First-principles data

YWN3 (R3c, #161), at a pressure of 2.5 GPa
functional: PBEsol
remark: without LO-TO splitting
top optical phonon: 986 cm-1

Sr2HgI4 (R-3m, #166), in the Ca2HgI4 lattice
functional: rVV10
remark: without LO-TO splitting
top optical phonon: 176 cm-1

BaZrSi2O7 (C2, #5)
functional: PBEsol
remark: without LO-TO splitting
top optical phonon: 952 cm-1

Ba3MoO6 (C2/m, #12)
functional: r²SCAN
remark: without LO-TO splitting
top optical phonon: 759 cm-1

CuSiO3 (Pmma, #51), -1% isotropic strain within the (001) plane
functional: HSE06+D3(BJ)
remark: not the ground state; without LO-TO splitting
top optical phonon: 1119 cm-1

LuTaO4 (P2/c)
functional: MACE-MPA-0 (machine-learned potential)
remark: without LO-TO splitting
top optical phonon: 790 cm-1

CaSbO2Cl (P2_1/m, #11)
functional: r²SCAN
remark: without LO-TO splitting
top optical phonon: 650 cm-1

ZrNi2Si2 (I4/mmm, #139), under biaxial strain of -2.25% in the (110) plane, other dimensions fixed
functional: GAM
remark: without LO-TO splitting
top optical phonon: 615 cm-1

GeSi3C6 (Cm, #8), at a pressure of 10 GPa
functional: PET-OMAD-S (machine-learned potential)
remark: without LO-TO splitting
top optical phonon: 1080 cm-1

BiYF6 (Fm-3m)
functional: r²SCAN+D3(BJ)-ATM
remark: without LO-TO splitting
top optical phonon: 576 cm-1

Na2MoBr6 (R-3), -4.5% uniaxial strain along [11-20]
functional: r²SCAN+rVV10
remark: without LO-TO splitting
top optical phonon: 231 cm-1

Fe2PtPd (P4/mmm), +2.4% biaxial strain in the (001) plane, other dimensions held
functional: EAM (force field)
remark: without LO-TO splitting
top optical phonon: 224 cm-1

Ag3Al (Cmmm, #65)
functional: AM05
remark: without LO-TO splitting
top optical phonon: 238 cm-1

YInS2 (R-3m, #166)
functional: PBEsol
remark: without LO-TO splitting
top optical phonon: 260 cm-1

IrSiTe (P2_1/c, #14)
functional: r²SCAN
remark: without LO-TO splitting
top optical phonon: 476 cm-1

NbRuPdCu (Pmmm, #47)
functional: MACE-MPA-0 (machine-learned potential)
remark: without LO-TO splitting
top optical phonon: 227 cm-1